| Formula | Space group | Method | Result |
|---|---|---|---|
| NiInCr4Se8 | F-43m | r2SCAN | Ni root mean square displacement (1D RMSD) at 0 K 0.048 angstrom; In root mean square displacement (1D RMSD) at 0 K 0.038 angstrom; Cr root mean square displacement (1D RMSD) at 0 K 0.043 angstrom; Se root mean square displacement (1D RMSD) at 0 K 0.040 angstrom |
| TiAs₂ | Pnnm | r2SCAN | ωp (E ∥ a) 1.2 eV; ωp (E ∥ b) 2.1 eV; ωp (E ∥ c) 1.6 eV |